Simulation summary

| compound | space group | case | method | remark | defect formation enthalpy ΔHf [eV] |
|---|---|---|---|---|---|
| GeSiN2O | No. 8 | neutral silicon-site vacancy, 30-atom supercell, referenced to the pure elements | SevenNet-l3i5+D3(BJ) (machine-learned potential) | - | 12.75 |
| Si3CGe2 | No. 156 | neutral carbon on the silicon site (next to 1 C), 24-atom supercell, referenced to the pure elements | PET-OMat-S (machine-learned potential) | - | 1.23 |
| Zr2TaC3 | No. 164 | neutral zirconium on the tantalum site, 24-atom supercell, referenced to the pure elements | DFT-PBEsol | - | -0.44 |
| GeSb2Se2Te2 | - | neutral tellurium-site vacancy (3-fold site) in a sheet, 28-atom supercell, referenced to the pure elements | DFT-r2SCAN | - | 1.36 |
| beta-Ag2Te | No. 14 | neutral silver-site vacancy (8-fold site), 24-atom supercell, Ag-rich conditions | optB88-vdW | doubtful: it includes the strain energy of another functional's geometry | 0.10 |
| ordered Sn0.5Ge0.25Si0.25 | No. 156 | neutral germanium self-interstitial, 32-atom supercell, referenced to the pure elements | RPBE | doubtful: it includes the strain energy of another functional's geometry | 2.31 |
| Zr5Al2C3 | No. 166 | neutral carbon-site vacancy (site 2 of 2), 30-atom supercell, referenced to the pure elements | DFT-PBEsol | - | 3.07 |
| Y3InN4 | R-3m | neutral In vacancy, under +1.2% of biaxial strain in the (0001) plane ({111} on the underlying cubic axes), 32-atom cell, from the pure elements | DFT-PBEsol | doubtful: it includes the strain energy of another functional's geometry | 5.36 |
| rutile-type SiO2 | - | neutral silicon-site vacancy, 48-atom supercell, O-rich conditions | PBE+D3 | doubtful: it includes the strain energy of another functional's geometry | 6.02 |
| InGaN2 | P3m1 | neutral Ga vacancy (site 3 of 3), 36-atom cell, from the pure elements | DFT-PBE | doubtful | 6.54 |
| ScInGa2Se6 | No. 164 | neutral gallium on the scandium site, 40-atom supercell, referenced to the pure elements | DFT-PBE | - | 2.53 |
| Nb3CN2 | No. 187 | neutral niobium-site vacancy (next to 6 N), 24-atom supercell, referenced to the pure elements | DFT (LDA) | doubtful: it includes the strain energy of another functional's geometry | 4.66 |
| ordered Sb2S1.5Te1.5 | - | neutral sulfur on the antimony site (next to 2 S and 4 Te) in a sheet, 20-atom supercell, referenced to the pure elements | DFT-PBEsol | - | 1.10 |
| ordered In0.5Ga0.5Se | - | neutral indium-site vacancy in a sheet, 32-atom supercell, referenced to the pure elements | MACE-MPA-0 (machine-learned potential) | - | 2.40 |
| PbSnO2 | No. 119 | neutral oxygen-site vacancy (site 3 of 4), 32-atom supercell, referenced to the pure elements | DFT-PBE | doubtful: it includes the strain energy of another functional's geometry | 3.52 |
| CdZnO2 | P-4m2 | neutral Zn interstitial, 32-atom cell, from the pure elements | SCAN | doubtful: it includes the strain energy of another functional's geometry | 2.26 |